N at a Σ = 7 (321)[-111] symmetric tilt boundary in BCC W (one solute per 0.94 nm² of boundary area) was studied in GGA-PBEsol (remark: the same calculation in r2SCAN missed its lab check), where its segregation energy from an interstitial site in bulk W (negative if bound) (most stable site) equals -2.25 eV.